Simulation summary

When O interstitial close to the Si(001)/Si$_2$N$_2$O interface (interface 2, 0.3 Å on the Si side, 2 Si coordination for charge 0, 2 Si coordination for charge -2, E$_F$ = E$_V$ of Si, μ referenced to O$_2$ molecules) is calculated with HISS (remark: one site in one model; its rebonding leaves an atom further out short of a bond; the defect moves or rebonds away from this site; not checked against measurements), the formation energy (charge -1) is -0.79 eV. When an O atom (bonded to 1 In and 2 Ga; 3.56 Å from the defect) at an O vacancy holding two H (charge +2; as one H on metal and a hydroxyl; the missing O was bonded to 2 In and 1 Ga; nearest metals Ga at 1.9 Å, In at 2.3 Å, In at 2.4 Å, In at 3.4 Å and Ga at 3.5 Å) in amorphous In-Ga oxide (In:Ga = 1:2) is calculated with DFT (r2SCAN) (remark: not checked against measurements; a learned potential made the glass; includes a lasting rearrangement of the glass; without the cell's charged background, about 0.2 eV higher per unit of positive charge; with the core hole its sign may differ), the initial-state O 1s binding-energy shift (relative to its element's mean in the defect-free film) is -0.42 eV and the initial-state O 1s binding-energy shift (relative to the same atom without the defect) is -0.35 eV.